{"compound": "CuGa3As2Se2", "space_group": "P-4m2", "system": "electrons", "method": "HSE06 with spin–orbit coupling", "highest power factor over relaxation time (with a coefficient of at least 100 microvolt per K, 300 K) [×10¹⁰ W/(m K² s)]": 1.1, "highest power factor over relaxation time (with a coefficient of at least 100 microvolt per K, 600 K) [×10¹⁰ W/(m K² s)]": 3.7}
{"compound": "RbBiO2", "space_group": "No. 15", "method": "r2SCAN", "energy above hull [meV/atom]": 0.0, "cohesive energy [eV/atom]": 3.64, "density [g/cm³]": 6.34, "formation energy with spin-orbit coupling [eV/atom]": -1.376}
{"compound": "InSb", "method": "r²SCAN+rVV10", "energy above hull [meV/atom]": 0.0, "cohesive energy [eV/atom]": 2.92, "density [g/cm³]": 5.67, "formation energy with spin-orbit coupling [eV/atom]": -0.204, "experiment": "cohesive energy 2.8 eV per atom (zincblende), density 5780 kg/m³ (zincblende, 298 K), formation enthalpy -30.5 kJ/mol (cubic, 298 K)"}
{"compound": "AuGa5Te8", "space_group": "C2", "system": "holes", "method": "r²SCAN with spin–orbit coupling", "remark": "The undoped crystal's own electrons and holes change the coefficient by 10 μV/K or more up to 10¹⁸ per cm³ at 300 K, up to 10¹⁹ at 600 K and up to 10²⁰ at 900 K, and the second set's often at heavier doping and lower temperature too. Those values, of which some even have their sign reversed, hang on the gap, and on giving electrons and holes the same relaxation time. r2SCAN usually makes a gap too narrow. HSE06 gives these bands a gap of 0.44 eV", "highest power factor over relaxation time (300 K) [×10¹⁰ W/(m K² s)]": 7.2, "highest power factor over relaxation time (600 K) [×10¹⁰ W/(m K² s)]": 19, "highest power factor over relaxation time (900 K) [×10¹⁰ W/(m K² s)]": 26}